DFT results

| crystal | symmetry | system | functional | result | lab value |
|---|---|---|---|---|---|
| CaMg2MoO6 | R3 | - | HSE06 hybrid DFT | calculated minimum direct band gap 3.90 eV | - |
| Cs2Ga2Te5 | C2/c | - | r2SCAN+rVV10 | volume 40.4 Å^3/atom | - |
| Ba7S3F8(0001) slab | R-3m | against: CdTe | r2SCAN+rVV10 | ionisation energy I at the semilocal level 4.59 eV; CBM depth below vacuum (semi-local functional) 0.92 eV | - |
| Ca12RhCu11As12(10-12) slab | P-62m | - | r2SCAN meta-GGA | work function 3.76 eV | - |
| galena (PbS) | Fm-3m | - | G₀W₀@r2SCAN (with r2SCAN's spin-orbit coupling added) | calculated G0W0+SOC direct band gap 0.42 eV; calculated direct QP gap minus fundamental QP gap (G_0W_0, SOC included) 0.00 eV | - |
| Ag4Ru4O13 | P2/c | compare: elements | RPBE | volume calculated with the RPBE functional 12.94 Å^3/atom; ΔE_f (RPBE) -0.474 eV/atom; highest RPBE on-site magnetic moment 0.58 μ_B | - |
| Ba3PbSn4O12 | R3m | - | r2SCAN meta-GGA | volume 14.0 Å^3/atom | - |
| TeO2 | C2/c | - | r2SCAN+rVV10 | shear modulus μ 24 GPa; E 61 GPa | TeO2 (P41212): Young's modulus = 45 GPa; TeO2 (paratellurite, P41212): shear modulus = 19 GPa (298 K, isotropic average) |